r2SCAN gives Sn7Ir3(321) in Im-3m a work function of 4.47 eV.
r2SCAN predicts that W11Cu21Se2S42 in C2 has a density of 4.70 g/cm³, an energy above competing phases of 25 meV/atom, a cohesive energy of 4.46 eV/atom and a states at Fermi level of 0.21 per eV per atom.
r2SCAN predicts that NbTiZrN4 in P2/m has a density of 5.73 g/cm³, an energy above competing phases of 141 meV/atom, a cohesive energy of 6.58 eV/atom and a states at Fermi level of 0.22 per eV per atom.
PBEsol predicts that Ag3Sr4As3I2 in R3m has a bulk modulus of 25 GPa.
r2SCAN gives AlNi2Si in P21 a density of 6.25 g/cm³, an energy above competing phases of 12 meV/atom, a cohesive energy of 4.96 eV/atom and a states at Fermi level of 0.36 per eV per atom.
r2SCAN predicts that Al4NiCa2Si2 in I4/mmm has a formation energy of -0.53 eV per atom.
HSE06 gives InMgPSe in Pmn21 a theoretical band gap of 2.12 eV.
HSE06 predicts that AlBeMgCuS4 in P21/c has a theoretical band gap of 3.91 eV.
HSE06 with spin-orbit coupling where it matters, at 300 K gives Be4TeSe3 in Pmn21 (carriers: holes) a density-of-states mass of the holes in HSE06 of 0.51 mₑ.
HSE06 predicts that ScHf4O10H in Pca21 has a theoretical least direct gap of 5.59 eV.
r2SCAN predicts that AlRe2W2Si7 in Imm2 has a formation energy of -0.33 eV per atom.
r2SCAN gives AlCo3Zr2 in P4332 a volume of 14.7 Å³ per atom.
r2SCAN gives CoLi2N in C2/m a bulk modulus of 60 GPa.
HSE06 gives ZnO in I-43m a formation energy of -1.42 eV per atom. Experimentally, ZnO (zincite, P63mc) has a formation enthalpy of -348.28 kJ/mol, or -1.8048 eV/atom (298 K).
r2SCAN+U predicts that V8Nb7AsO32 in P1 (remark: the magnetic order is undecided) has a largest atomic moment of 1.48 μB, a magnetisation of 0.18 T and a lead of parallel spins over the best other order of -13 meV per magnetic atom.
r2SCAN gives the (11-21) surface of ScPtIn in P-62m (remark: on the ScPt side of (11−21), nearest to Pt and Sc) an energy of CH4's fragments side by side in r2SCAN of 0.42 eV.
r2SCAN predicts that KGe3Si2 in C2/m has a magnetic moment of 0.00 μB per atom.
r2SCAN+U gives Co2SeO3F2(021) in Pnma a surface energy of 0.65 J/m².
r2SCAN predicts that Nb4HfO8 in Cmce has a volume of 12.3 Å³ per atom.
LAK gives Sc24GeTe11S24 in Pmmm a magnetic moment of 0.00 μB per atom.
r2SCAN+U gives Ni2K2C6O15 in R-3c (remark: the magnetic order is undecided) a largest atomic moment of 1.74 μB, a magnetisation of 0.00 T and a lead of parallel spins over the best other order of 0.0 meV per magnetic atom.
r2SCAN+rVV10 predicts that Mg2Cd2Te3Se in C2 has a shear modulus of 14 GPa and a Young's modulus of 38 GPa.
r2SCAN+rVV10 predicts that Li3B13N13 in Pm has a magnetic moment of 0.00 μB per atom.
r2SCAN+rVV10 predicts that KCu9 in P-3 has a volume of 16.5 Å³ per atom.
r2SCAN+rVV10 gives Hf2KGeTe2 in P63/mmc a density of 7.59 g/cm³, an energy above competing phases of 16 meV/atom, a cohesive energy of 4.89 eV/atom and a states at Fermi level of 0.23 per eV per atom.
r2SCAN predicts that Sn5Ni4CoZr3Sc2 in C2 has a density of 7.16 g/cm³, an energy above competing phases of 34 meV/atom, a cohesive energy of 4.93 eV/atom and a states at Fermi level of 0.43 per eV per atom.
HSE06 predicts that AlZnON in R32 has a theoretical band gap of 3.18 eV.
r2SCAN+rVV10 gives Ba6GeO2 in C2/m a volume of 37.9 Å³ per atom.
r2SCAN gives SnOs4Ti2Si(201) in P4/mmm a work function of 4.42 eV.
r2SCAN predicts that Zn3As2O8 in P21/c has a shear modulus of 27 GPa and a Young's modulus of 73 GPa.
r2SCAN+rVV10 predicts that MgKRbSiTe2Se2 in Cmm2 has a formation energy of -1.03 eV per atom.
HSE06 gives In2Nd2BaO7 in P42/mnm a volume of 14.9 Å³ per atom.